First-principles data

When the reaction Rh(EtCp)(chd)* → Rh(cyclo[CH2CHCHCHCHCH])(EtCp)* + H* on Rh(211) precovered with 7.9 NH per nm² (1.78 nm² cell, chd: 1,3-cyclohexadiene) is calculated with harmonic transition-state theory on r2SCAN+rVV10//rev-vdW-DF2 (remark: the same calculation in rev-vdW-DF2 missed its lab check on clean surfaces' barriers; the slab's lower magnetic state isn't used; may be too fast, as any rise to the separated fragments isn't counted), the log₁₀ of the forward rate constant kf (s⁻¹) at 200 °C is -5.1, the log₁₀ of the forward rate constant kf (s⁻¹) at 300 °C is -2.0, the log₁₀ of the forward rate constant kf (s⁻¹) at 400 °C is 0.2 and the log10 γ (reaction probability per gas-phase collision with the surface, no blocking by the layer, 300 °C) is -8.0. We ran harmonic transition-state theory on RPBE//rev-vdW-DF2 on the elementary step CCH2CHCC* + * → CCHCHCC* + H* on Ir(100) and found that its log₁₀ of the forward rate constant kf (s⁻¹) at 200 °C is 4.4, its log₁₀ of the forward rate constant kf (s⁻¹) at 300 °C is 5.9, its log₁₀ of the forward rate constant kf (s⁻¹) at 400 °C is 7.0 and its log10 of the reverse rate constant in s⁻¹ at 300 °C, per site at unit coverages is 4.4. We ran harmonic transition-state theory on RPBE//rev-vdW-DF2 on the reaction HCOOH* → CHOH* + O* on Ru(0001) precovered with 2.9 CH2CHCH2 per nm² (1.02 nm² cell) and found that its log₁₀ of the forward rate constant kf (s⁻¹) at 200 °C is 1.7, its log₁₀ of the forward rate constant kf (s⁻¹) at 300 °C is 3.6 and its log₁₀ of the forward rate constant kf (s⁻¹) at 400 °C is 4.9. We ran harmonic transition-state theory on rev-vdW-DF2 on the elementary step CH3CH2OH* + O* ⟶ CH3CH2O* + OH* on O-precovered Mo(110) at 10.7 O per nm² (surface cell area 1.12 nm²) (remark: this method missed its lab check on clean surfaces' barriers; the layer has a lower arrangement that the search missed; the layer rearranges into a higher form than its reference, and a lower one may exist) and found that its log10 of the forward rate constant in s⁻¹ at 200 °C, per site at unit coverages is 6.8, its log10 of the forward rate constant in s⁻¹ at 300 °C, per site at unit coverages is 7.8, its log10 of the forward rate constant in s⁻¹ at 400 °C, per site at unit coverages is 8.5 and its log10 of the reverse rate constant in s⁻¹ at 300 °C, per site at unit coverages is 2.4.